First-principles data

- monoclinic ordered BaCuCrTe2.5S0.5 (space group Pm): HSE06 hybrid DFT (remark: doubtful: it includes the strain energy of another functional's geometry) excess enthalpy over a mechanical mixture of P21/m BaCuCrTe3 and P21/m BaCuCrS3 24.18 meV atom⁻¹